First-principles data

We ran HSE06+BSE on LiBiO2 (P4/nmm) and found that its median optical transition energy E_med is 3.768 eV.

When tetragonal Hf₂ZrSiSe₈ (P4̄2m) is calculated with GAM, the median optical transition energy E_med is 2.535 eV.